Computed values

RPBE//rev-vdW-DF2 run on the reaction cyclo[C(CHCH3)CCHCHCH]* + O* → cyclo[C(CHCH2)CCHCHCH]* + OH* on Ru(10-15) finished: activation barrier with respect to the separately adsorbed reactants = 1.05 eV
r²SCAN+rVV10//rev-vdW-DF2 run on the reaction Ti(N(CH3)2)2Cl* + Al(CH3)3Cl* → Ti(N(CH3)2)2(CH3)Cl* + Al(CH3)2Cl* on Al-terminated γ-TiAl(110) (remark: the same calculation in rev-vdW-DF2 missed its lab check; a lower minimum lies just before the saddle; only an estimate, as no saddle converged; the slab's lower magnetic state isn't used) finished: activation barrier with respect to the separately adsorbed reactants = 1.69 eV
optB88-vdW//rev-vdW-DF2 run on surface reaction C2H5* + O* ⟶ CH3CH* + OH* on the Rh(111) slab (remark: the same calculation in rev-vdW-DF2 missed its lab check) finished: activation barrier with respect to the separately adsorbed reactants = 1.42 eV
optB88-vdW//rev-vdW-DF2 run on reaction CoCp(CO)2* + H* → Co(CO)2* + CpH* on Al/Co-terminated CoAl(110) (remark: the same calculation in rev-vdW-DF2 missed its lab check; the program warned about an electronic state; only an estimate, as no saddle converged) finished: activation barrier with respect to the separately adsorbed reactants = 1.47 eV
optB88-vdW//rev-vdW-DF2 run on conversion of surface-bound Al(CH3)2 and MoO2F2 into surface-bound Al(CH3)2F and MoO2F on Mo(110) (remark: the same calculation in rev-vdW-DF2 missed its lab check; only an estimate, as no saddle converged) finished: activation barrier with respect to the separately adsorbed reactants = 0.39 eV
RPBE//rev-vdW-DF2 run on elementary step SiH4(ads) + Br(ads) → SiH3(ads) + HBr(ads) on the Si-terminated (10-12) surface of NbSi2 (remark: the surface itself rearranges; a lower path, on which other bonds change too, may exist; only an estimate, as no saddle converged) finished: activation barrier with respect to the separately adsorbed reactants = 1.72 eV
r²SCAN+rVV10//rev-vdW-DF2 run on reaction NH3* + Cl* → NH2* + HCl* on Si-terminated ZrSi2(021) (axes c < a < b) (remark: the same calculation in rev-vdW-DF2 missed its lab check) finished: activation barrier with respect to the separately adsorbed reactants = 1.30 eV
rev-vdW-DF2 run on reaction Si2H6* + Br* → SiH3SiH2* + HBr* on Si-terminated C54-TiSi2(111) precovered with 8.8 Br per nm², periodic surface cell of 1.36 square nanometres (remark: this method missed its lab check on clean surfaces' barriers; the surface itself rearranges; the layer has a lower arrangement that the search missed; the barrier may be too high, as the path starts above the reactants' lowest state; the layer rearranges into a lower form than its reference; the search may have missed a lower arrangement of the layer; may include a further rebuilding of the surface; the layer is metastable) finished: activation barrier with respect to the separately adsorbed reactants = 2.14 eV
RPBE//rev-vdW-DF2 run on protonation of adsorbed acac by H2O* to form Hacac* and OH* on Ir(211), Hacac: acetylacetone (enol), acac: acetylacetonate finished: activation barrier with respect to the separately adsorbed reactants = 0.39 eV
RPBE//rev-vdW-DF2 run on surface reaction CH3CH(CH3)NC(CH3)N* + O* ⟶ CH3C(CH3)NC(CH3)N* + OH* on the Cu(111) slab finished: activation barrier with respect to the separately adsorbed reactants = 0.97 eV
RPBE//rev-vdW-DF2 run on reaction Rh(acac)2* + H* → Rh(acac)* + Hacac* on Si-terminated MnP-type RhSi(011) (axes b < a < c), Hacac: acetylacetone (enol), acac: acetylacetonate finished: activation barrier with respect to the separately adsorbed reactants = 1.48 eV
optB88-vdW//rev-vdW-DF2 run on reaction Pt(CH3)2(cod)* + H* → Pt(CH3)(cod)* + CH4* on Si-terminated PtSi(011) (axes b < a < c), cod: 1,5-cyclooctadiene (remark: the same calculation in rev-vdW-DF2 missed its lab check) finished: activation barrier with respect to the separately adsorbed reactants = 0.90 eV
rev-vdW-DF2 run on Al(C2H5)2* + TiBr4* → Al(C2H5)2Br* + TiBr3* on Al3Ti(110) (Al termination) (remark: this method missed its lab check; the program warned about an electronic state; a reactant or product has no intact minimum) finished: activation barrier with respect to the separately adsorbed reactants = 0.35 eV
rev-vdW-DF2 run on Ta(NH)I5* + H* → Ta(NH)I4* + HI* on the N-terminated ε-TaN(10-11) surface (remark: this method missed its lab check; a pose with a barely broken bond is lower; the barrier may be far too high, as the path may not begin at the reactant's lowest pose; probably too high; only an estimate, as no saddle converged) finished: activation barrier with respect to the separately adsorbed reactants = 2.22 eV
r²SCAN+rVV10//rev-vdW-DF2 run on elementary step H2O(ads) + Cl(ads) → HCl(ads) + OH(ads) on the Si-terminated (110) surface of Mo5Si3 (remark: the same calculation in rev-vdW-DF2 missed its lab check; the top lies below the separated reactants or products) finished: activation barrier with respect to the separately adsorbed reactants = 0.82 eV
rev-vdW-DF2 run on surface reaction CHCHC(CHC)CHC* + O* ⟶ CCHC(CHC)CHC* + OH* on the Co(0001) slab (remark: this method missed its lab check) finished: activation barrier with respect to the separately adsorbed reactants = 1.26 eV
RPBE//rev-vdW-DF2 run on reaction Ni(EtCp)* + H* → Ni* + EtCpH* on Ni/Si-terminated NiSi(111), EtCpH: 1-ethylcyclopentadiene (remark: the saddle is only one stage's, and another may be higher; DFT didn't follow the whole path) finished: activation barrier with respect to the separately adsorbed reactants = 2.01 eV
rev-vdW-DF2 run on surface reaction CH2CN* + O* ⟶ CHCN* + OH* on the W(110) slab (remark: this method missed its lab check) finished: activation barrier with respect to the separately adsorbed reactants = 1.69 eV
r²SCAN+rVV10//rev-vdW-DF2 run on reaction W(CH3)2* + H* → W(CH3)* + CH4* on Si-terminated tetragonal WSi2(112) (remark: the same calculation in rev-vdW-DF2 missed its lab check; a much lower path may exist) finished: activation barrier with respect to the separately adsorbed reactants = 1.46 eV
optB88-vdW//rev-vdW-DF2 run on reaction Ni(acac)* + O* → Ni(CH3C(O)CHC(CH2)O)* + OH* on Ni(111), acac: acetylacetonate (remark: the same calculation in rev-vdW-DF2 missed its lab check; the barrier may be too low, as DFT didn't follow the whole path) finished: activation barrier with respect to the separately adsorbed reactants = 0.88 eV
r²SCAN+rVV10//rev-vdW-DF2 run on Mo(NH2)I2* + H* → Mo(NH2)I* + HI* on the Mo/N-terminated β-Mo2N(001) surface (remark: the same calculation in rev-vdW-DF2 missed its lab check; the program warned about an electronic state; the barrier may be far too high, as the path may not begin at the reactant's lowest pose; probably too high; only an estimate, as no saddle converged) finished: activation barrier with respect to the separately adsorbed reactants = 2.46 eV
rev-vdW-DF2 run on reaction Si3H8* + F* → SiH3SiH2SiH2* + HF* on Si-terminated tetragonal MoSi2(112) (remark: this method missed its lab check) finished: activation barrier with respect to the separately adsorbed reactants = 1.96 eV